DFT results

crystal; symmetry; functional; result
Ti₈O₁₃; R3̄, rhombohedral; DD-RSH-CAM; calculated excess of the smallest direct bandgap over the fundamental bandgap at the DD-RSH-CAM level 0.08 eV
Ta₂Si; I4/mcm, tetragonal; DFT (r2SCAN); "principal plasma energy ratio ħω_p,mid/ħω_p,max 0.79; integrated solar absorptance A_sol of an optically flat surface 45 %; luminous transmittance in daylight (10 nm film) 20 %; −Re(ε)/Im(ε) at a wavelength of 633 nm 0.00; reflectance at 633 nm 50 %; absolute reflectance anisotropy between polarizations at 633 nm 12 points"
ε-Fe2N-type W₂C; -; DFT (r2SCAN); volume per atom 12.5 Å^3/atom
CaTeO4; Pbcn; r2SCANh; magnetic moment per atom 0.00 μB per atom